formula	symmetry	case	theory	remark	result
NaGeSb	P63mc	silicon-on-antimony substitution, 1 in 8	MACE-MPA-0 (machine-learned potential)	-	energy of substitution 0.76 eV
MgLa2Zn	Fm-3m	-	DFT-r2SCAN	-	formation energy -0.19 eV/atom
CaMn2NAs	Cmcm	neutral N vacancy, 30-atom cell, from the pure elements	DFT-r2SCAN	-	formation enthalpy 3.07 eV
Pd8In	I4/mmm	(110) surface, 17.6 Å film	DFT-PBEsol	-	surface formation energy 1.88 J m-2
InAl3PAs3	Pmm2	zinc-on-indium substitution, 1 in 4	DFT-PBEsol	doubtful	net μ_spin per cell 0.428 Bohr magnetons; maximum spin magnetic moment on a single atom 0.055 Bohr magnetons
Ba3ScFe2O9	P-3m1	neutral scandium antisite on the barium site (site 2 of 2), 30-atom cell	DFT-PBEsol	-	density of states within about 0.4 eV of the Fermi energy 0.264 states/eV per atom; near-EF spin polarization -54.60 %; net μ_spin per cell 13 Bohr magnetons; maximum spin magnetic moment on a single atom 3.605 Bohr magnetons
Cu3SnO4	I4mm	-	DFT (LDA)	doubtful: it includes the strain energy of another functional's geometry	formation energy -0.74 eV/atom
Pd4Se	P-421c	-	PBEsol+DMFT	-	maximum long-time d-shell magnetic moment in the paramagnetic phase 0.030 Bohr magnetons; maximum instantaneous local moment of a d shell 0.695 Bohr magnetons; quasiparticle mass enhancement 1/Z 1.083
Mg7CuO8	P4/mmm	neutral Mg vacancy (site 3 of 4), 32-atom cell, from the pure elements	DFT-r2SCAN	doubtful: a missing or small moment may come from starting with too little spin, or none	formation enthalpy 7.20 eV
Cu3Ga8Ge4	C2	-	DFT (LDA)	-	calculated band gap 0.00 eV
Ti2MnIr2CoAl2	P-4m2	neutral Ti vacancy, 32-atom cell	DFT-r2SCAN	doubtful	avg. 1NN radial relaxation around the defect (+ outward, − inward) -0.196 Å; largest displacement of a host atom 0.802 Å
In3GaP2Sb2	P1	Sn substituting for Sb (site 2 of 2), 1 in 8	WC	doubtful: it includes the strain energy of another functional's geometry	energy of substitution 0.60 eV
Nb2W6Mo3	C2/m	(110) surface, 8.8 Å film	DFT-HSE06	doubtful: it includes the strain energy of another functional's geometry	surface formation energy 3.56 J m-2
Ca5Al4	C2/m	neutral aluminum vacancy (next to 1 Al), 36-atom cell	DFT-r2SCAN	-	density of states within about 0.4 eV of the Fermi energy 0.647 states/eV per atom
Sn3S5Se	P31m	2D sheet, 2 layers	rVV10	-	cleaving energy 0.37 J m-2
MgZn3Ge2O8	R-3m	-	vdW-DF-C09	-	atomic volume 10.4 A^3/atom
HfCr3C2N2	P-1	-	DFT-r2SCAN	-	unit cell dimension a 2.867 Å; b-axis length 4.911 Å; c lattice constant 5.954 Å; D_calc 8.656 g/cm3; average nearest-neighbor distance 2.045 Å; average distance d_avg from Hf to the 6 nearest atoms 2.196 Å
NaBH3	P-1	neutral boron vacancy, 60-atom cell	DFT-r2SCAN	-	net μ_spin per cell 1 Bohr magnetons; maximum spin magnetic moment on a single atom 0.029 Bohr magnetons
Al2SnO5	Cmcm	neutral O vacancy (next to 2 Al and 1 Sn), 48-atom cell, from the pure elements	DFT-PBEsol	-	formation enthalpy 3.77 eV
TiNb4TaC6	P1	phosphorus-on-carbon substitution (next to 3 Nb, 1 Ta and 2 Ti), 1 in 18	r2SCAN+SOC	-	density of states within about 0.4 eV of the Fermi energy 0.327 states/eV per atom
La3RhZn3Sn2	P-62m	-	DFT-PBEsol	-	density of states within about 0.4 eV of the Fermi energy 0.432 states/eV per atom
Mg2Pt5As2	P4/mmm	-	HSE03	-	density of states within about 0.4 eV of the Fermi energy 0.258 states/eV per atom
Pb7S5Se2	R-3m	neutral sulfur vacancy (site 3 of 3), 42-atom cell	DFT-r2SCAN	-	avg. 1NN radial relaxation around the defect (+ outward, − inward) -0.077 Å; largest displacement of a host atom 0.085 Å
IrNi5	Amm2	(010) surface, 6.4 Å film	DFT-r2SCAN	-	magnetic moment 0.83 μ_B/atom